HSE06 run on beta-Si3N4, pair made of carbon replacing silicon and carbon replacing nitrogen (C_Si–C_N), most stable configuration of each charge state (remark: the supercell may bias an open shell's anisotropy; not checked against measurements) finished: minimum principal component of the elastic dipole tensor for q = 0 (positive = expansive) = -17.9 eV, intermediate eigenvalue of the elastic dipole tensor in charge state 0 (positive for lattice expansion) = -11.1 eV, largest principal value of the elastic dipole tensor in charge state 0 (positive for lattice expansion) = -7.8 eV
DD-r²SCAN run on wurtzite GaN (P63mc, no. 186), pair made of magnesium replacing gallium and fluorine replacing nitrogen (Mg_Ga–F_N), most stable configuration of each charge state (remark: not checked against measurements) finished: algebraically smallest eigenvalue of Pij, the elastic dipole tensor, in the +1 charge state with EF at the valence-band edge (positive if the crystal expands) = 6.3 eV, elastic dipole tensor, middle principal component, q = +1, EF at VBM, positive if the defect expands the lattice = 9.7 eV, most positive principal value of the elastic dipole tensor for charge state +1, Fermi level pinned at the VBM (positive for an expansive defect) = 11.0 eV
HSEsol run on zinc-blende GaAs (F-43m, no. 216), pair made of antisite gallium on the arsenic sublattice and copper replacing gallium (Ga_As–Cu_Ga), most stable configuration of each charge state finished: algebraically smallest eigenvalue of Pij, the elastic dipole tensor, in the -2 charge state with EF at the valence-band edge (positive if the crystal expands) = -8.9 eV, elastic dipole tensor, middle principal component, q = -2, EF at VBM, positive if the defect expands the lattice = 4.6 eV, most positive principal value of the elastic dipole tensor for charge state -2, Fermi level pinned at the VBM (positive for an expansive defect) = 4.6 eV
r2SCAN run on rock-salt MgO, pair made of boron replacing magnesium and aluminum replacing magnesium (B_Mg–Al_Mg), most stable configuration of each charge state (remark: not checked against measurements) finished: algebraically smallest eigenvalue of Pij, the elastic dipole tensor, in the +2 charge state with EF at the valence-band edge (positive if the crystal expands) = -3.5 eV, elastic dipole tensor, middle principal component, q = +2, EF at VBM, positive if the defect expands the lattice = -1.0 eV, most positive principal value of the elastic dipole tensor for charge state +2, Fermi level pinned at the VBM (positive for an expansive defect) = 4.7 eV
HSE06 run on alpha-quartz SiO2, pair made of potassium in an interstitial position and hafnium replacing silicon (K_i–Hf_Si), most stable configuration of each charge state (remark: depends on the cell's size; not checked against measurements) finished: algebraically smallest eigenvalue of Pij, the elastic dipole tensor, in the +1 charge state with EF at the valence-band edge (positive if the crystal expands) = 3.1 eV, elastic dipole tensor, middle principal component, q = +1, EF at VBM, positive if the defect expands the lattice = 9.2 eV, most positive principal value of the elastic dipole tensor for charge state +1, Fermi level pinned at the VBM (positive for an expansive defect) = 17.7 eV
r2SCAN run on zincite (ZnO), pair made of nitrogen replacing oxygen and silver replacing zinc (N_O–Ag_Zn), most stable configuration of each charge state (remark: not checked against measurements) finished: minimum principal component of the elastic dipole tensor for q = 0 (positive = expansive) = 5.1 eV, intermediate eigenvalue of the elastic dipole tensor in charge state 0 (positive for lattice expansion) = 5.6 eV, largest principal value of the elastic dipole tensor in charge state 0 (positive for lattice expansion) = 8.0 eV
HSE06 run on monoclinic HfO2, pair made of tantalum replacing hafnium and magnesium replacing hafnium (Ta_Hf–Mg_Hf), most stable configuration of each charge state (remark: not checked against measurements) finished: algebraically smallest eigenvalue of Pij, the elastic dipole tensor, in the -1 charge state with EF at the valence-band edge (positive if the crystal expands) = -8.4 eV, elastic dipole tensor, middle principal component, q = -1, EF at VBM, positive if the defect expands the lattice = -5.7 eV, most positive principal value of the elastic dipole tensor for charge state -1, Fermi level pinned at the VBM (positive for an expansive defect) = -1.8 eV
r2SCAN run on monoclinic ZrO2 (P21/c, no. 14), pair made of germanium replacing zirconium and fluorine replacing oxygen (Ge_Zr–F_O), most stable configuration of each charge state (remark: not checked against measurements) finished: algebraically smallest eigenvalue of Pij, the elastic dipole tensor, in the -1 charge state with EF at the valence-band edge (positive if the crystal expands) = 5.0 eV, elastic dipole tensor, middle principal component, q = -1, EF at VBM, positive if the defect expands the lattice = 9.9 eV, most positive principal value of the elastic dipole tensor for charge state -1, Fermi level pinned at the VBM (positive for an expansive defect) = 12.4 eV
DD-r²SCAN run on wurtzite AlN (P63mc), Sc on Al's site next to Y on Al's site, in its lowest form at each charge (remark: not checked against measurements) finished: algebraically smallest eigenvalue of Pij, the elastic dipole tensor, in the -1 charge state with EF at the valence-band edge (positive if the crystal expands) = 21.6 eV, elastic dipole tensor, middle principal component, q = -1, EF at VBM, positive if the defect expands the lattice = 34.5 eV, most positive principal value of the elastic dipole tensor for charge state -1, Fermi level pinned at the VBM (positive for an expansive defect) = 37.7 eV
r2SCAN run on cubic ZnS, lanthanum in an interstitial position (La_i), lowest-energy structure on the migration pathway (remark: not checked against measurements) finished: algebraically smallest eigenvalue of Pij, the elastic dipole tensor, in the +3 charge state with EF at the valence-band edge (positive if the crystal expands) = 14.5 eV, elastic dipole tensor, middle principal component, q = +3, EF at VBM, positive if the defect expands the lattice = 27.1 eV, most positive principal value of the elastic dipole tensor for charge state +3, Fermi level pinned at the VBM (positive for an expansive defect) = 27.2 eV
r2SCAN run on cubic Y2O3 (Ia-3, no. 206), pair made of nitrogen replacing oxygen and germanium replacing yttrium (N_O–Ge_Y), most stable configuration of each charge state (remark: the supercell may bias an open shell's anisotropy; not checked against measurements) finished: algebraically smallest eigenvalue of Pij, the elastic dipole tensor, in the +1 charge state with EF at the valence-band edge (positive if the crystal expands) = -10.6 eV, elastic dipole tensor, middle principal component, q = +1, EF at VBM, positive if the defect expands the lattice = -7.6 eV, most positive principal value of the elastic dipole tensor for charge state +1, Fermi level pinned at the VBM (positive for an expansive defect) = -5.1 eV
PBEsol run on α-Al2O3, vanadium in an interstitial position, lowest-energy structure on the migration pathway (remark: the supercell may bias an open shell's anisotropy; not checked against measurements) finished: algebraically smallest eigenvalue of Pij, the elastic dipole tensor, in the +2 charge state with EF at the valence-band edge (positive if the crystal expands) = 11.0 eV, elastic dipole tensor, middle principal component, q = +2, EF at VBM, positive if the defect expands the lattice = 11.0 eV, most positive principal value of the elastic dipole tensor for charge state +2, Fermi level pinned at the VBM (positive for an expansive defect) = 38.0 eV
r2SCAN run on monoclinic Ga2O3, pair made of nitrogen replacing oxygen and hafnium replacing gallium (N_O–Hf_Ga), most stable configuration of each charge state (remark: not checked against measurements) finished: minimum principal component of the elastic dipole tensor for q = 0 (positive = expansive) = 10.4 eV, intermediate eigenvalue of the elastic dipole tensor in charge state 0 (positive for lattice expansion) = 11.5 eV, largest principal value of the elastic dipole tensor in charge state 0 (positive for lattice expansion) = 13.4 eV
HSE06 run on alpha-quartz GeO2 (P3121, no. 152), zirconium in an interstitial position (Zr_i), lowest-energy structure on the migration pathway (remark: a rival form or path lies close; not checked against measurements) finished: algebraically smallest eigenvalue of Pij, the elastic dipole tensor, in the +4 charge state with EF at the valence-band edge (positive if the crystal expands) = -7.2 eV, elastic dipole tensor, middle principal component, q = +4, EF at VBM, positive if the defect expands the lattice = -3.2 eV, most positive principal value of the elastic dipole tensor for charge state +4, Fermi level pinned at the VBM (positive for an expansive defect) = 2.0 eV
HSE06 run on 4H-SiC, pair made of fluorine in an interstitial position and beryllium replacing silicon (F_i–Be_Si), most stable configuration of each charge state (remark: the pair may not be bound; not checked against measurements) finished: algebraically smallest eigenvalue of Pij, the elastic dipole tensor, in the -3 charge state with EF at the valence-band edge (positive if the crystal expands) = 8.1 eV, elastic dipole tensor, middle principal component, q = -3, EF at VBM, positive if the defect expands the lattice = 10.6 eV, most positive principal value of the elastic dipole tensor for charge state -3, Fermi level pinned at the VBM (positive for an expansive defect) = 20.9 eV
DD-r²SCAN run on hafnon (HfSiO4), pair made of antisite silicon on the hafnium sublattice and nitrogen replacing oxygen (Si_Hf–N_O), most stable configuration of each charge state (remark: not checked against measurements) finished: algebraically smallest eigenvalue of Pij, the elastic dipole tensor, in the -1 charge state with EF at the valence-band edge (positive if the crystal expands) = -16.7 eV, elastic dipole tensor, middle principal component, q = -1, EF at VBM, positive if the defect expands the lattice = -7.1 eV, most positive principal value of the elastic dipole tensor for charge state -1, Fermi level pinned at the VBM (positive for an expansive defect) = 7.1 eV